Computed values

triclinic Ca4P6O19 (#2), S_O defect, Wyckoff position 2i (0.18, 0.97, 0.44) | r²SCAN with HSE06 band edges | (2+/+) double donor level above the valence band 0.94 eV | (2+/+) double donor level below the conduction band 6.50 eV | (+/0) donor level above the valence band 1.41 eV | (+/0) donor level below the conduction band 6.03 eV | (0/2-) transition level above the valence band 4.61 eV | (0/2-) transition level below the conduction band 2.82 eV